[HISS] NaLi2CrO4 (I-42m): calculated VBM–CBM gap = 3.3 eV
[LDA] ordered Sn0.25Ge0.75 (010) surface (Imm2, no. 44), 13.7 Å layer with hydrogen surface passivation: calculated VBM–CBM gap = 0.0 eV